Calculated properties

Compound & Symmetry & Method & Elastic stiffness c44 [GPa] & ν (Hill average) & Polycrystalline longitudinal sound velocity [km s⁻¹] & Speed of sound (shear waves, polycrystal) [km s⁻¹] & Debye characteristic temperature from elastic data [K] \\
\hline
tetragonal AgGa$_{2}$SbSe$_{2}$ & I-4m2 & PET-MAD-S 1.6 (machine-learned potential) & 22.84 & 0.329 & 3.719 & 1.877 & 210.1 \\